Simulation summary

## TiCl₄ on H-covered Ru(0001) (θ_H = 1 ML, fcc hollows), molecular adsorption, coverage 0.99 nm⁻²
rev-vdW-DF2 results
remark: not checked against measurements
binding energy to the surface (negative if bound): -0.40 eV

## CF₂ on Si(111) terminated by one H atom per surface Si atom, molecular adsorption, coverage 0.87 nm⁻²
r²SCAN+rVV10 results
remark: not checked against measurements; at best metastable, as a reacted form is lower in r2SCAN+rVV10
binding energy to the surface (negative if bound): -0.12 eV

## HfCl₄ adsorbed on Ge(100)-(2×1) with one SH and one H per dimer, all SH on the same side of the row, molecular adsorption, coverage 0.78 nm⁻²
r²SCAN+rVV10 results
remark: not checked against measurements
binding energy to the surface (negative if bound): -0.92 eV

## H₂ adsorbed on the clean Si-Co-Si-terminated CoSi₂(111) surface, molecular adsorption, coverage 0.91 nm⁻²
r²SCAN+rVV10 results
remark: not checked against measurements; at best metastable, as a reacted form is lower in r2SCAN+rVV10
binding energy to the surface (negative if bound): -0.04 eV

## thiophene adsorbed on amorphous SiO2 with 2.1 OSiMe3 and 2.1 OH per nm², molecular adsorption, coverage 0.69 nm⁻²
rev-vdW-DF2//r²SCAN+rVV10 results
remark: not checked against measurements; one small patch, and a learned potential made the glass; the surface is metastable, as it has a lower form
binding energy to the surface (negative if bound): -0.44 eV

## HfI₄ adsorbed on TiN(111) with a full monolayer of NH at the next N lattice sites, molecular adsorption, coverage 1.08 nm⁻²
rev-vdW-DF2 results
remark: not checked against measurements; an idealized termination
binding energy to the surface (negative if bound): -1.71 eV

## AlMe2Cl adsorbed on Cu(100), with half a layer of Cl in fourfold hollows (c(2×2)), molecular adsorption, coverage 0.99 nm⁻²
vdW-DF2 results
remark: not checked against measurements; may include a relaxation of the slab itself; counts from the monomer, though the vapour can be largely dimers
binding energy to the surface (negative if bound): -0.50 eV

## HfCp(NMe2)3 adsorbed on bare Pt(111), molecular adsorption, coverage 0.94 nm⁻²
r²SCAN+rVV10 results
remark: this method missed its lab check
binding energy to the surface (negative if bound): -3.34 eV

## AlH₂Cl adsorbed on the Al-terminated RuAl(100) surface
rev-vdW-DF2 results
remark: this method missed its lab check
ΔE_ads (negative for stable adsorption): -2.43 eV
formation energy (reference species: Al(s), HCl(g), H₂(g)): -2.61 eV

## CH3C(CH3)NH adsorbed on Mo(111)
r²SCAN+rVV10//rev-vdW-DF2 results
remark: the same calculation in rev-vdW-DF2 missed its lab check
ΔE_ads (negative for stable adsorption): -2.34 eV
energy of formation from CH₄(g), NH₃(g) and H₂(g): 1.19 eV

## CH4 adsorbed on W(110)
rev-vdW-DF2 results
remark: this method missed its lab check
ΔE_ads (negative for stable adsorption): -0.12 eV

## AlCl3 adsorbed on bare MgO(100), coverage 0.71 per nm², intact
RPA+rSE@PBEsol//r²SCAN+rVV10 results
remark: not checked against measurements; counts from the monomer, though the vapour can be largely dimers
binding energy to the surface (negative if bound): -2.72 eV

## CH2F2 adsorbed on fluorinated α-Al2O3(0001), with 15.3 bridging F per nm², coverage 0.73 per nm², intact
r²SCAN+rVV10 results
remark: not checked against measurements
binding energy to the surface (negative if bound): -0.21 eV

## Hf(NMe2)4 adsorbed on bare anatase TiO2(101), coverage 0.52 per nm², intact
HSE06-D3//r²SCAN+rVV10 results
remark: not checked against measurements; partly dissociated, with a bond stretched by over 18%
binding energy to the surface (negative if bound): -3.81 eV

## ClF3 adsorbed on fluorinated β-Ga2O3(010), with 2.9 terminal F and 8.7 bridging F per nm², coverage 0.73 per nm², intact
HSE06-D3//r²SCAN+rVV10 results
remark: not checked against measurements; the surface is metastable, as it has a lower form
binding energy to the surface (negative if bound): -1.18 eV

## AlH₂Br adsorbed on the Al-terminated Al₃Ta(110) surface
r²SCAN+rVV10//rev-vdW-DF2 results
remark: the same calculation in rev-vdW-DF2 missed its lab check
ΔE_ads (negative for stable adsorption): -2.44 eV
formation energy (reference species: Al(s), HBr(g), H₂(g)): -2.54 eV

## CH3 adsorbed on Rh(111)
rev-vdW-DF2 results
remark: this method missed its lab check
ΔE_ads (negative for stable adsorption): -2.13 eV
ΔEf [CH₄(g)/H₂(g) reference]: 0.33 eV

## Mo(NtBu)2(NMe2)2 adsorbed on β-Si3N4(0001) with 6.0 F and 6.0 NH per nm², coverage 0.67 per nm², intact
rev-vdW-DF2//r²SCAN+rVV10 results
remark: not checked against measurements
binding energy to the surface (negative if bound): -0.60 eV

## hexafluoroacetylacetone (enol) adsorbed on chlorinated monoclinic HfO2(-111), with 2.3 terminal Cl and 6.9 bridging Cl per nm², molecular adsorption, coverage 0.76 nm⁻²
r²SCAN+rVV10 results
remark: not checked against measurements
binding energy to the surface (negative if bound): -0.58 eV

## SiCl3OH adsorbed on Ru/Si-terminated CsCl-type RuSi(110)
RPBE//rev-vdW-DF2 results
remark: the same calculation in rev-vdW-DF2 missed its lab check
ΔE_ads (negative for stable adsorption): 0.46 eV
ΔEf [H₂O(g)/SiH₄(g)/HCl(g)/H₂(g) reference]: -2.37 eV

## CoCp(CO)2 adsorbed on bare Cu2O(111), coverage 0.81 per nm², intact
r²SCAN+rVV10 results
remark: not checked against measurements; the surface is metastable, as it has a lower form; a bond of the surface opens
binding energy to the surface (negative if bound): -1.85 eV

## Si(OEt)4 adsorbed on bare Co(0001), molecular adsorption, coverage 0.68 nm⁻²
r²SCAN+rVV10 results
remark: this method missed its lab check
binding energy to the surface (negative if bound): -1.62 eV

## SiH2Cl2 adsorbed on bare cubic TaN(100), distorted, coverage 0.65 per nm², intact
RPA@PBEsol//r²SCAN+rVV10 results
remark: not checked against measurements; the program warned about an electronic state; the thin slab distorts; the surface is metastable, as it has a lower form; at best metastable, as a reacted form is lower in r2SCAN+rVV10
binding energy to the surface (negative if bound): -2.22 eV

## SiMe4 adsorbed on Si0.5Ge0.5(100)-(2×1), with one Cl on each dimer atom, coverage 0.82 per nm², intact
r²SCAN+rVV10 results
remark: not checked against measurements; one random arrangement of the alloy
binding energy to the surface (negative if bound): -0.29 eV